Calculated properties

Calculations on NbRu (101) (P4/mmm)/AgInSe2 (110) (I-42d) with r2SCAN+rVV10 (remark: this method failed a lab check: work of separation) yield a work of separation of 2.00 J/m².
Calculations on SrP (10-10) (P-62m)/Mg2GeO4 (110) (Fd-3m) with r2SCAN+rVV10 yield a work of separation of 2.58 J/m², a shortest distance across of 2.35 Å and an interface dipole of -0.87 eV.
Calculations on Rb3AuO (110) (Pm-3m)/InAs (110) (F-43m) with r2SCAN+rVV10 yield a work of separation of 0.31 J/m², a shortest distance across of 3.47 Å and an interface dipole of -2.65 eV.
With r2SCAN+rVV10, we obtain for MnPd (110) (P4/mmm)/ZrS3 (001) (P21/m) (remark: this method failed a lab check: work of separation) a work of separation of 1.46 J/m².
Calculations on TaN (100) (Fm-3m)/AgInTe2 (001) (I-42d) with r2SCAN+rVV10 (remark: this method failed a lab check: work of separation) yield a work of separation of 1.00 J/m².
With r2SCAN+rVV10, we obtain for Cu2SiS3 (010) (Cc)/CsBr (110) (Pm-3m) a work of separation of 0.37 J/m², a shortest distance across of 2.35 Å and an interface dipole of 1.65 eV.
Calculations on Pd (111) (Fm-3m)/WSi2 (101) (I4/mmm) with r2SCAN+rVV10 yield a work of separation of 4.31 J/m², a shortest distance across of 2.19 Å and a contact potential of 0.13 eV.
Calculations on I4/mmm Pt2Si(101) on P63/mmc Ru(0001) with r2SCAN+rVV10 yield a work of separation of 3.45 J/m², a shortest distance across of 2.55 Å and a contact potential of 0.05 eV.